First-principles data

Compound; Case; Theory; Computed energy band gap [eV]
WSe2; free-standing 2D crystal; rev-vdW-DF2; 1.62